SiO2 in P6222 was studied in PET-MAD-S 1.6 (machine-learned potential), where its relative energy E_rel (reference: C2/c structure) equals -3.56 meV per atom.